With r2SCAN on HSE06 geometries, we obtain for interstitial F next to interstitial H in alpha-quartz SiO2 (P3221) (charge -1, spin 1/2, about C1 symmetry, nucleus: O with 2 Si at 1.60 to 1.70 Å, 2.29 Å from the atom with the most spin) (remark: this charge is never the stable one) a quadrupolar coupling constant χ of oxygen-17 of -4.73 MHz and a spin-up minus spin-down electron count in the atom's Voronoi cell of 0.052 electrons.

With r2SCAN on HSE06 geometries, we obtain for the point defect Va_Hf in baddeleyite-type hafnium dioxide (charge -1, spin 1/2, about C1 symmetry, nucleus: O with 2 Hf at 1.91 to 1.96 Å, 2.55 Å from the atom with the most spin) (remark: the state is in doubt) a quadrupolar coupling constant χ of oxygen-17 of 1.19 MHz and a spin-up minus spin-down electron count in the atom's Voronoi cell of 0.033 electrons.